First-principles data

| compound | symmetry | case | method | remark | isotropic component of the ⁵⁷Fe A tensor [MHz] | axial component T of the ⁵⁷Fe hyperfine tensor (A∥ = a$_{iso}$ + 2T) [MHz] |
|---|---|---|---|---|---|---|
| beta-Ga2O3 | C2/m | Fe on Ga's site next to Ge on Ga's site, charge 0, spin 2, on the Ga site with 4 O at a mean 1.84 Å and the Ga site with 6 O at a mean 2.00 Å, about C1 symmetry, nucleus: Fe with 6 O at 2.00 to 2.20 Å, part of the defect and with the most spin | HSE06 hybrid DFT | transition-metal guests' couplings missed their lab check; the orbital term is left out, and may be large | -21.2 | 5.81 |
| wurtzite GaN | - | iron–lithium complex (Fe$_\text{Ga}$–Li$_\text{Ga}$), charge 0, spin 5/2, about C1 symmetry, nucleus: Fe with 4 N at 1.85 to 1.95 Å, part of the defect and with the most spin | HSE06 hybrid DFT | transition-metal guests' couplings missed their lab check; the ground state is unsure; may be spin-contaminated; the orbital term is left out, and may be large | -12.7 | -1.12 |